Calculated properties

At the r2SCAN+U level, Sr₄NiTaO₈ (Cmmm) shows an effective density of states in the valence band at room temperature of 7.2e+19 cm^-3, a VB1–VB2 splitting in the spin channel of the VBM of 0.60 eV and a ΔE to VB top of opposite spin of 0.70 eV.

At the r²SCAN level, CaMgAu2Ga2 (P-3m1) shows an electron occupation of the 5d subshell per gold atom of 9.6, an occupied Au 5d band centre relative to EF of -5.26 eV, an electron occupation of the 4s subshell per gallium atom of 1.5, an occupied Ga 4s band centre relative to EF of -6.52 eV, an electron occupation of the 4p subshell per gallium atom of 2.9 and an occupied Ga 4p band centre relative to EF of -2.94 eV.

At the r²SCAN level, filled skutterudite PrFe₄As₁₂ (remark: 4f moments left out) shows a logarithmic volume derivative of the magnetic moment of 3.74 and a B of 125 GPa.

At the r²SCAN level, Tl₄Zn₃F₁₀ (I4/mmm) shows a r2SCAN Eg w/o SOC of 4.16 eV.

According to r²SCAN, Ac₃Al₄Sn₂ (C2/m) has a bare plasma frequency ωpl of 3.18 eV, an rms electron group velocity at EF of 5.94 ×10⁵ m/s, a ρλ of 29.7 ×10⁻¹⁶ Ω m², a minimum unscreened plasma frequency of 2.58 eV, a largest intraband plasma frequency of 3.47 eV and a figure of merit ρλ along the optimal transport axis of 25.1 ×10⁻¹⁶ Ω m².

According to r²SCAN, ScRe₂O₆ (P2₁/c) has a mean net atomic charge of Sc from Bader analysis of 2.14 e, a mean net atomic charge of Re from Bader analysis of 2.36 e and a mean net atomic charge of O from Bader analysis of -1.14 e.

According to r²SCAN, Y₂Pd₃GaAl₄ (P-4m2) has a cell volume per atom of 18.5 A^3/atom.

At the r²SCAN level, La3NiIr (C2/m) shows a mean ε2 over 800–2500 nm (interband only, no Drude term) of 36.